DFT results

A neutral vacant Ir site (Va<sub>Ir</sub>) (12-fold site) in Sc<sub>2</sub>Ir<sub>5</sub>P<sub>2</sub> in P4/mmm (36-atom cell, from the pure elements) was studied in N12 (remark: doubtful: it includes the strain energy of another functional's geometry), where its formation energy E<sub>f</sub> equals 2.55 eV.
Neutral C on the N site (C<sub>N</sub>) (site 3 of 3) in Ti<sub>2</sub>Nb<sub>2</sub>CN<sub>3</sub> in P4mm (32-atom cell, from the pure elements) was studied in SevenNet-l3i5 (machine-learned potential), where its formation energy E<sub>f</sub> equals 1.07 eV.
Within PET-OMAD-S (machine-learned potential), neutral Rh on the Cu site (Rh<sub>Cu</sub>) (site 2 of 2) in BaRhCu<sub>2</sub> in R3m (32-atom cell, from the pure elements) is found to have a formation energy E<sub>f</sub> of 0.17 eV.
A neutral Se vacancy in Mg2Cd2S3Se in R3m (32-atom cell, from the pure elements) was studied in HSE06 (remark: doubtful: it includes the strain energy of another functional's geometry), where its formation energy E<sub>f</sub> equals 2.91 eV.
Within PBEsol, neutral interstitial O (O<sub>i</sub>) in TlCoCl<sub>3</sub> in P6<sub>3</sub>/mmc (30-atom cell, from the pure elements) is found to have a formation energy E<sub>f</sub> of 0.70 eV.
A neutral vacant Ga site (Va<sub>Ga</sub>) in ordered Ga<sub>0.5</sub>Al<sub>0.5</sub>P<sub>0.5</sub>Sb<sub>0.5</sub> in P2/m (32-atom cell, from the pure elements) was studied in OFR2 (remark: doubtful: it includes the strain energy of another functional's geometry), where its formation energy E<sub>f</sub> equals 1.07 eV.
Within PET-OMAD-S+D3(BJ) (machine-learned potential), a neutral vacant Cd site (Va<sub>Cd</sub>) (site 4 of 5) in ordered Cd<sub>0.625</sub>Zn<sub>0.375</sub>Se in Cm (32-atom cell, from the pure elements) is found to have a formation energy E<sub>f</sub> of 2.86 eV.
Within GAM, a neutral vacant Se site (Va<sub>Se</sub>) (site 3 of 3) in La<sub>6</sub>PtSe<sub>5</sub> in C2/m (36-atom cell, from the pure elements) (remark: doubtful: it includes the strain energy of another functional's geometry) is found to have a formation energy E<sub>f</sub> of 3.80 eV.
A neutral Zn self-interstitial (Zn<sub>i</sub>) in MgLa<sub>2</sub>Pt<sub>3</sub>Zn<sub>4</sub> in P-4m2 (30-atom cell, from the pure elements) was studied in PET-MAD-S 1.6 (machine-learned potential), where its formation energy E<sub>f</sub> equals 0.79 eV.
Within HSE06, a neutral Pd-on-Ga antisite in ScPd2AgGa2 in P-3m1 (36-atom cell, from the pure elements) (remark: doubtful: it includes the strain energy of another functional's geometry) is found to have a formation energy E<sub>f</sub> of 0.12 eV.
Within PET-OMAD-S (machine-learned potential), a neutral vacant Pt site (Va<sub>Pt</sub>) (next to 2 Pd, 8 Pt and 2 Ru) in RuPt<sub>6</sub>Pd in P4/mmm (32-atom cell, from the pure elements) is found to have a formation energy E<sub>f</sub> of 1.45 eV.
Neutral Al on the Pd site (Al<sub>Pd</sub>) (next to 1 Al, 6 Pd and 7 Sc) in Sc<sub>2</sub>Pd<sub>3</sub>Al in P-3m1 (48-atom cell, from the pure elements) was studied in vdW-DF3-opt2 (remark: doubtful: it includes the strain energy of another functional's geometry), where its formation energy E<sub>f</sub> equals 0.92 eV.
Neutral Al on the Si site (Al<sub>Si</sub>) in AgAlSiTe<sub>4</sub> in I-4 (35-atom cell, from the pure elements) was studied in PBEsol, where its formation energy E<sub>f</sub> equals -0.33 eV.
Within r2SCAN, a neutral Ni vacancy (site 1 of 4) in Mg3HfNi8 in Cm (36-atom cell, from the pure elements) is found to have a formation energy E<sub>f</sub> of 1.78 eV.
Within SevenNet-0 (machine-learned potential), a neutral vacant Ba site (Va<sub>Ba</sub>) (13-fold site) in Ba<sub>3</sub>SnO in Imma (30-atom cell, from the pure elements) is found to have a formation energy E<sub>f</sub> of 1.07 eV.
Within mBEEF, neutral Li on the Te site (Li<sub>Te</sub>) in a sheet of Li<sub>2</sub>TeI<sub>6</sub> (63-atom cell, from the pure elements) (remark: doubtful: it includes the strain energy of another functional's geometry) is found to have a formation energy E<sub>f</sub> of 0.87 eV.
Within PBEsol, neutral Sc on the Sb site (Sc<sub>Sb</sub>) in Sc<sub>4</sub>SbS<sub>3</sub> in P6<sub>3</sub>/mmc (48-atom cell, from the pure elements) (remark: doubtful) is found to have a formation energy E<sub>f</sub> of 2.58 eV.
A neutral Al vacancy (next to 6 Al and 6 Cu) in NiCu2Al2 in R3m (35-atom cell, from the pure elements) was studied in PET-MAD-S 1.6 (machine-learned potential), where its formation energy E<sub>f</sub> equals 0.89 eV.
A neutral As vacancy (site 5 of 7) in In4Al4PAs7 in R3m (48-atom cell, from the pure elements) was studied in LDA (remark: doubtful: it includes the strain energy of another functional's geometry), where its formation energy E<sub>f</sub> equals 2.62 eV.
Within PBEsol, a neutral vacant B site (Va<sub>B</sub>) in BaYB<sub>12</sub> in Fm-3m (56-atom cell, from the pure elements) is found to have a formation energy E<sub>f</sub> of 3.91 eV.
A neutral Sc-on-Ag antisite (next to 6 Ag and 8 Sc) in Sc2Ag3 in I4/mmm (25-atom cell, Sc-rich) was studied in PBEsol, where its formation energy E<sub>f</sub> equals 0.64 eV.
Within PBEsol, neutral Ge on the Sc site (Ge<sub>Sc</sub>) (next to 3 As and 3 Te) in Sc<sub>6</sub>GeAs<sub>2</sub>Te<sub>3</sub> in P-1 (36-atom cell, from the pure elements) is found to have a formation energy E<sub>f</sub> of 2.85 eV.
Within r2SCAN, a neutral vacant Ag site (Va<sub>Ag</sub>) (next to 9 Ag and 3 Cu) in Ag<sub>4</sub>Cu<sub>3</sub> in R-3m (28-atom cell, Ag-rich) is found to have a formation energy E<sub>f</sub> of 0.74 eV.
A neutral As vacancy (site 5 of 5) in Ga4Al2PAs5 in Pm (24-atom cell, from the pure elements) was studied in PBEsol+D3(BJ) (remark: doubtful: it includes the strain energy of another functional's geometry), where its formation energy E<sub>f</sub> equals 3.82 eV.
A neutral Mo vacancy (site 2 of 2) in MgMo4Ir5 in P4/mmm (40-atom cell, from the pure elements) was studied in PBEsol, where its formation energy E<sub>f</sub> equals 3.36 eV.
A neutral vacant Nb site (Va<sub>Nb</sub>) in NbMoN<sub>2</sub> in P-6m2 (36-atom cell, from the pure elements) was studied in r2SCAN+SOC (remark: doubtful: it includes the strain energy of another functional's geometry), where its formation energy E<sub>f</sub> equals 1.05 eV.
Within PBEsol, a neutral vacant Sc site (Va<sub>Sc</sub>) (6-fold site) in Sc<sub>5</sub>NCl<sub>8</sub> in C2/m (28-atom cell, from the pure elements) (remark: doubtful) is found to have a formation energy E<sub>f</sub> of 1.96 eV.
A neutral Sb vacancy (site 1 of 4) in In5Al2Sb7 in Imm2 (28-atom cell, from the pure elements) was studied in SG4 (remark: doubtful: it includes the strain energy of another functional's geometry), where its formation energy E<sub>f</sub> equals 2.43 eV.
Within r2SCAN, a neutral vacant Co site (Va<sub>Co</sub>) (next to 3 Ga and 6 Hf) in Hf<sub>3</sub>Co<sub>2</sub>Ga<sub>4</sub> in P3 (27-atom cell, from the pure elements) is found to have a formation energy E<sub>f</sub> of 1.57 eV.
A neutral O interstitial in Y6In2O in Fm-3m (36-atom cell, from the pure elements) was studied in PBEsol, where its formation energy E<sub>f</sub> equals -6.75 eV.
A neutral vacant In site (Va<sub>In</sub>) (site 3 of 5) in In<sub>5</sub>NP<sub>2</sub>As<sub>2</sub> in Cm (30-atom cell, from the pure elements) was studied in PBEsol, where its formation energy E<sub>f</sub> equals 2.51 eV.
Neutral Pt on the Te site (Pt<sub>Te</sub>) in ordered PtSSe<sub>0.5</sub>Te<sub>0.5</sub> in P2/m (24-atom cell, from the pure elements) was studied in mBEEF (remark: doubtful: it includes the strain energy of another functional's geometry), where its formation energy E<sub>f</sub> equals 0.89 eV.